Calculated properties

| Compound | Case | Functional | Remark | E$_c$ − ε(0/2−) [eV] | E$_c$ − ε(0/−) [eV] | E$_c$ − ε(−/2−) [eV] |
|---|---|---|---|---|---|---|
| an interstitial O2 molecule in amorphous InGaZnO4 (cooled at 270 K/ps) | at a site beside a void where it rests at charge 0 as a triplet O2 molecule, with O bonded to no metal, and O bonded to In at 2.59 Å | HSE06 (relaxed in HSE06) | a learned potential made the glass; not checked against measurements, and a related check on crystals missed; one site in one model | 0.59 | 1.06 | 0.13 |